DFT results

Crystal	Case	Theory	Remark	Bader charge of the reacting Si atom at the transition state [e]
α-cristobalite SiO₂(101) slab with 4.9 single Si–OH groups per square nanometer of surface	reaction O-SiH(NMe2)2* + H2O → O-Si(NMe2)2(OH)* + H2 (co-reactant's ligand exchange; following O-H* + SiH(NMe2)3 → O-SiH(NMe2)2* + HNMe2; the grafted Si is bonded to one O of the surface), 1.63 nm² cell	r²SCAN+rVV10	charges from the smooth valence density	3.12